DFT results

Calculations on Sr2CaO3 [P-3m1] with MS2 yield a calculated band gap E_g of 3.7 eV. With r²SCAN, we obtain for Co2FeSi [Fm-3m] (+2.25% biaxial strain in the (001) plane, other dimensions held) a calculated band gap E_g of 0.0 eV. With PBEsol+D3(BJ), we obtain for spinel ZnGa2O4 [Fd-3m] a calculated band gap E_g of 2.5 eV. With HSE, we obtain for RbLiTiF6 [P312] a calculated band gap E_g of 7.3 eV. With HSE, we obtain for B3NP2 [Imm2] ([010] axis strained uniaxially by -3%) a calculated band gap E_g of 1.7 eV. Calculations on LaSi2TaO8 [I-4m2] with r²SCAN yield a calculated band gap E_g of 3.4 eV. With HISS, we obtain for Pt2Te2Cl3F [P1] a calculated band gap E_g of 1.7 eV. Calculations on CaCdCu [P4/nmm] with AM05 yield a calculated band gap E_g of 0.0 eV.